DFT results

r2SCAN with HSE06 band edges predicts that Al on Ge's site in hexagonal-diamond Ge (space group P63/mmc) (in the growth that favours it most) has a defect formation energy at the valence band maximum (q = 0) of 0.10 eV and a defect formation energy at the valence band maximum (q = -1) of 0.12 eV.